Within GGA-PBEsol, Ga_Ti^{0} in GaZnTi (P-6m2, no. 187) (36-atom cell) is found to have a density of states within about 0.4 eV of the Fermi energy of 0.480 states/eV per atom.
Ni2Ca (P63/mmc, no. 194) was studied in GGA-PBEsol, where its average volume per atom equals 14.8 Å³ per atom.
Within DFT-LDA, a slab cut parallel to the (0001) plane of NiLi2O2 (about 10 Å thick, with Ag for the outermost Li) is found to have a density of states within about 0.2 eV of the Fermi energy of 0.607 states/eV per atom, a spin polarization ratio near the Fermi energy of 50.66 % and a maximum local spin moment of 1.051 Bohr magnetons.
Within GGA-PBEsol, Pb2SeTe (Pmmn) is found to have an average volume per atom of 30.9 Å³ per atom.
In3Rh2Ir (Cmmm, no. 65) was studied in r²SCAN, where its density of states within about 0.4 eV of the Fermi energy equals 0.337 states/eV per atom.
CaSrCsO6I (R3, no. 146) was studied in GGA-PBEsol, where its Voigt–Reuss–Hill shear modulus equals 26.95 GPa, its VRH Young's modulus equals 71.69 GPa, its C11 equals 116.0 GPa, its C12 equals 57.91 GPa, its C13 equals 46.83 GPa and its C33 equals 101.4 GPa.
Within PET-MAD-S 1.6 (machine-learned potential), AgSn5Sb4 (I4/mmm) is found to have a C44 of 4.44 GPa and a Hill-averaged Poisson ratio of 0.360.
Within r²SCAN, PtRu3GeSi3 (P4mm, no. 99) is found to have an average volume per atom of 13.1 Å³ per atom.
Within r²SCAN, N_i^{0} in Rh4Fe (I4/mmm, no. 139) (25-atom cell) (remark: not the ground state) is found to have a density of states within about 0.4 eV of the Fermi energy of 1.118 states/eV per atom, a spin polarization ratio near the Fermi energy of -3.53 %, a total spin moment per cell of 16.99 Bohr magnetons and a maximum local spin moment of 3.292 Bohr magnetons.
Within r²SCAN, InAuTe2 (P21, no. 4) is found to have a conduction-band effective mass of 0.29 m₀.
The (110) surface of Ti3MoN2 (C2/m) (11.3 Å film) was studied in r2SCAN+SOC, where its theoretical band gap equals 0.00 eV.
Within r²SCAN, Sc6Te2Se (C2/m, no. 12) is found to have an average volume per atom of 22.9 Å³ per atom.
Within GGA-PBEsol, V_C^{0} in Ta4CN (C2/m, no. 12) (36-atom cell) is found to have a density of states within about 0.4 eV of the Fermi energy of 0.433 states/eV per atom.
The (001) surface of NiSeS (P213) (8.5 Å film) was studied in PBEsol+DMFT, where its theoretical band gap equals 0.00 eV.
PdMgSr(100) surface (Pnma, no. 62) (7.5 Å film) was studied in optB88-vdW (remark: doubtful: it includes the strain energy of another functional's geometry), where its surface energy γ equals 0.94 J/m².
Within WC, AgAu8(110) surface (I4/mmm, no. 139) (12.2 Å film) is found to have a density of states within about 0.2 eV of the Fermi energy of 0.321 states/eV per atom.
I_S (site 1 of 7) in ZrHf3S7Se (P3m1, no. 156) (1 in 28) was studied in DFT-LDA (remark: doubtful: it includes the strain energy of another functional's geometry), where its substitutional energy equals 0.37 eV.
Within optPBE-vdW, ZnY5 (P4/mmm, no. 123) is found to have a density of states within about 0.2 eV of the Fermi energy of 1.296 states/eV per atom.
Au_Ni in Ni4Ti3Ge2Si2 (C2/m, no. 12) (1 in 12) was studied in GGA-PBEsol, where its substitutional energy equals 1.57 eV.
Within HSE, V_Ge^{0} in Sr3GeO5 (P-43m, no. 215) (36-atom cell) is found to have a theoretical maximum gap around the Fermi energy of 2.412 eV, a theoretical highest occupied to lowest unoccupied eigenvalue gap of 2.412 eV, a total spin moment per cell of 4 Bohr magnetons and a maximum local spin moment of 0.720 Bohr magnetons.
Nb6Pd3S16Br2 (P1, no. 1) (far pair) was studied in r2SCAN+D3(BJ), where its density of states within about 0.4 eV of the Fermi energy equals 0.214 states/eV per atom.
NaHSe (Ama2, no. 40) was studied in PET-OMAD-S (machine-learned potential), where its Voigt–Reuss–Hill shear modulus equals 4.51 GPa, its VRH Young's modulus equals 11.99 GPa, its Hill-averaged Poisson ratio equals 0.330, its longitudinal wave velocity of the polycrystalline aggregate equals 2.531 km s⁻¹, its speed of sound (shear waves, polycrystal) equals 1.275 km s⁻¹ and its θD from the mean sound velocity equals 155.4 K.
Ni3CoFe3 (R3m, no. 160) was studied in r²SCAN, where its density of states within about 0.2 eV of the Fermi energy equals 0.921 states/eV per atom, its spin polarization ratio near the Fermi energy equals -71.15 % and its maximum local spin moment equals 2.911 Bohr magnetons.
Zr substituting for Hf in HfSb2 (P4/nmm) (1 in 8) was studied in r²SCAN, where its unit-cell parameter a equals 4.119 Å, its c-axis length equals 8.581 Å, its average of the 9 shortest interatomic distances from the doping site equals 3.079 Å and its ΔV/V (per-atom volumes) equals 0.186 %.
Cs2MnFeC6N6 (I4/mmm) was studied in DFT-LDA, where its density of states within about 0.4 eV of the Fermi energy equals 0.275 states/eV per atom, its spin polarization ratio near the Fermi energy equals -84.05 % and its maximum local spin moment equals 0.845 Bohr magnetons.
Zn3SSeTe(100) surface (Imm2, no. 44) (10.1 Å film) was studied in HSE, where its theoretical band gap equals 2.41 eV.
Ga2NAs (Pmc21, no. 26) was studied in sX-LDA, where its density of states within about 0.4 eV of the Fermi energy equals 0.030 states/eV per atom.
Within r2SCAN+D3(BJ), Zn2MgO3(10-10) surface (P-3m1, no. 164) (10.4 Å film) is found to have an ionisation energy of 5.28 eV.
Vac_Se^{0} (next to 2 Mo and 1 Pt) in a sheet of MoVPtSe6 (27-atom cell) was studied in GGA-PBEsol, where its thickness between the outermost atoms equals 3.717 Å, its avg. 1NN radial relaxation around the defect (+ outward, − inward) equals 0.121 Å and its maximum displacement of a host atom from its unrelaxed position equals 0.237 Å.
Sn2SbSe4(100) surface (Fdd2, no. 43) (3.5 Å film) was studied in HSE (remark: doubtful: it includes the strain energy of another functional's geometry), where its surface energy γ equals 0.21 J/m².
InNiRbCl6 (P312, no. 149) was studied in GGA-PBEsol, where its magnetization M equals 0.22 μB/atom.
Within GGA-PBEsol, AlFrPo2(001) surface (C2/c, no. 15) (12.3 Å film) is found to have a conduction band minimum below the vacuum level of 3.11 eV.